First-principles data

cubic Li3P (lithium phosphide) (Pm-3n) was studied in DFT (r2SCAN), where its unit-cell parameter a equals 4.740 Å, its ρ_calc equals 1.615 g/cm³ and its average nearest-neighbor distance equals 2.440 Å. Measurements on Li3P (hexagonal, P63/mmc) find a density of 1.44 g/cm³ (calculated from X-ray cell).
tetragonal Zn3S2Te (I-4m2) (-1% uniaxial strain along [001]) was studied in DFT (r2SCAN), where its unit-cell parameter a equals 4.014 Å, its cell length c equals 16.58 Å, its ρ_calc equals 4.822 g/cm³, its average nearest-neighbor distance equals 2.404 Å, its minimum first-shell coordination distance d_min of Te equals 2.587 Å and its largest Te–ligand distance in the first coordination shell equals 2.587 Å.
tetragonal ordered ZnSe0.75Te0.25 (I-42m) was studied in DFT (r2SCAN), where its unit-cell parameter a equals 5.781 Å, its cell length c equals 11.54 Å, its ρ_calc equals 5.389 g/cm³, its average nearest-neighbor distance equals 2.480 Å and its mean Se–neighbor distance (4 nearest neighbors) equals 2.468 Å.
orthorhombic SrBa2S3 (Immm) was studied in DFT (r2SCAN), where its unit-cell parameter a equals 4.444 Å, its b lattice parameter equals 6.317 Å, its cell length c equals 13.38 Å, its ρ_calc equals 4.053 g/cm³ and its average nearest-neighbor distance equals 3.109 Å.
Ba2PtCuSb2 (Amm2) was studied in DFT (r2SCAN), where its unit-cell parameter a equals 9.837 Å, its b lattice parameter equals 4.568 Å, its cell length c equals 7.920 Å, its ρ_calc equals 7.249 g/cm³, its average nearest-neighbor distance equals 2.949 Å and its mean Cu–neighbor distance (3 nearest neighbors) equals 2.639 Å.
tetragonal Cd2SPo (I-42d) was studied in hybrid DFT (HSE06), where its unit-cell parameter a equals 6.330 Å, its cell length c equals 12.50 Å, its ρ_calc equals 6.179 g/cm³, its average nearest-neighbor distance equals 2.656 Å and its mean S–neighbor distance (4 nearest neighbors) equals 2.572 Å.
orthorhombic Cu5Ag (Pmmm) was studied in DFT (r2SCAN), where its unit-cell parameter a equals 2.662 Å, its b lattice parameter equals 3.436 Å, its cell length c equals 8.180 Å, its ρ_calc equals 9.445 g/cm³ and its average nearest-neighbor distance equals 2.534 Å.
hexagonal SnNi (P63/mmc) was studied in DFT (r2SCAN), where its unit-cell parameter a equals 3.946 Å, its cell length c equals 5.043 Å, its ρ_calc equals 8.663 g/cm³ and its average nearest-neighbor distance equals 2.563 Å. Experimentally, it has a = 4.048, c = 5.123 Å (NiAs type).
Within DFT-PBEsol, YbWO4 (Cmmm) is found to have a unit-cell parameter a of 6.919 Å, a b lattice parameter of 7.088 Å and an average of the 6 shortest interatomic distances from the Yb site of 2.234 Å.
Within rev-vdW-DF2, rhombohedral MoSeTe (R3m) (-1.5% biaxial strain in the (0001) plane) is found to have a unit-cell parameter a of 3.374 Å, a cell length c of 20.46 Å, a ρ_calc of 7.471 g/cm³, an average nearest-neighbor distance of 2.597 Å, a minimum first-shell coordination distance d_min of Mo of 2.537 Å and a largest Mo–ligand distance in the first coordination shell of 2.718 Å.
monoclinic ordered In0.5Ga0.5S0.25Se0.75 (Cm) was studied in HSE06+D3, where its unit-cell parameter a equals 16.86 Å, its b lattice parameter equals 3.826 Å, its cell length c equals 6.673 Å, its ρ_calc equals 4.967 g/cm³, its average nearest-neighbor distance equals 2.461 Å and its conventional unit cell angle β equals 97.60 degrees.
Within DFT (r2SCAN), tetragonal CuNiIr (I4mm) (at 7.5 GPa) is found to have a unit-cell parameter a of 2.607 Å, a cell length c of 10.45 Å, a ρ_calc of 14.70 g/cm³, an average nearest-neighbor distance of 2.490 Å, a minimum first-shell coordination distance d_min of Cu of 2.479 Å and a largest Cu–ligand distance in the first coordination shell of 2.619 Å.